Calculated properties

With rev-vdW-DF2, we obtain for the reaction Ni(iPr-dad)2* → Ni(CH3CH(CH3)NCHCHNC(CH3)CH3)(iPr-dad)* + H* on Al/Ni-terminated NiAl(110) precovered with 7.3 CH3 per nm² (1.64 nm² cell, iPr-dad: 1,4-diisopropyl-1,4-diazabutadiene) (remark: the barrier may be too high, as the path starts above the reactants' lowest state) a C-H separation at the saddle point for the dissociating bond of 1.83 Å, an imaginary frequency of the transition state (magnitude, rigid slab) of 401 cm^-1, a q$_{ads}$(TS), net Bader charge of -0.04 e and a ZPE correction to the forward barrier of -0.20 eV.